Calculated properties

With DFT (PBEsol), we obtain for TaTiSi2 (space group Cmmm) (-3% biaxial strain in the (001) plane, other dimensions held) (remark: without LO-TO splitting) a top zone-centre optical mode of 414 cm-1.
With DFT (r2SCAN), we obtain for BaPbHf2O6 (space group Amm2) (remark: without LO-TO splitting) a top zone-centre optical mode of 746 cm-1.
Calculations on triclinic B<sub>4</sub>KNa<sub>7</sub>O<sub>10</sub> (space group P1) with MACE-MPA-0 (machine-learned potential) (remark: without LO-TO splitting) yield a top zone-centre optical mode of 1301 cm-1.
Calculations on tetragonal ordered In<sub>0.75</sub>Ga<sub>0.25</sub>Te (space group I-42m) with MACE-MPA-0 (machine-learned potential) (remark: without LO-TO splitting) yield a top zone-centre optical mode of 194 cm-1.